Calculated properties

Task: estimate the DD-PBE0 on HSE06 geometries result for aluminum replacing titanium neighboring a vacant oxygen site (Al_Ti–Va_O) in rutile titania (charge 0, spin 1/2, about C1 symmetry, nucleus: O with 1 Al at 1.76 Å and 2 Ti at 1.84 to 2.01 Å, 2.01 Å from the atom with the most spin).
Answer: isotropic ¹⁷O hyperfine coupling a 3.69 MHz, axial ¹⁷O hyperfine coupling b (A∥ = a + 2b) -1.12 MHz, quadrupole coupling eQVzz/h of ¹⁷O 1.35 MHz and net spin on the atom (in its Voronoi cell) 0.011 electrons

Task: estimate the B2GP-PLYP-D3(BJ)//ωB97X-D3(BJ) result for the gas-phase dissociative ionization e⁻ + MgI2 → MgI + I⁺ + 2 e⁻ (remark: not checked against measurements).
Answer: thermochemical threshold energy at 0 K 13.59 eV